Simulation summary

| compound | case | theory | remark | result |
|---|---|---|---|---|
| H2* dissociation to 2 H* on C6H6/Mo(110) at a coverage of 2.3 C6H6/nm² | 1.75 nm² cell | rev-vdW-DF2 | - | transition-state H–H bond length for the bond being broken 1.08 Å; TS imaginary mode frequency with a frozen slab (absolute value) 798 cm-1; Bader charge on the adsorbate in the transition state (net) -0.37 e |
| H–H bond breaking (H2* → 2 H*) on Ru(0001) at an acac precoverage of 1.9 per nm² | 1.59 nm² cell, acac: acetylacetonate | rev-vdW-DF2 | - | transition-state H–H bond length for the bond being broken 1.17 Å; TS imaginary mode frequency with a frozen slab (absolute value) 789 cm-1; Bader charge on the adsorbate in the transition state (net) -0.13 e; ZPVE correction to the forward barrier height -0.08 eV |
| splitting of an adsorbed H2 molecule into 2 H adatoms on B-precovered Ir(111), B coverage 23.3 nm⁻² | 1.03 nm² cell | rev-vdW-DF2 | the search may have missed a lower arrangement of the layer | transition-state H–H bond length for the bond being broken 0.79 Å; TS imaginary mode frequency with a frozen slab (absolute value) 351 cm-1; Bader charge on the adsorbate in the transition state (net) 0.03 e; ZPVE correction to the forward barrier height 0.05 eV |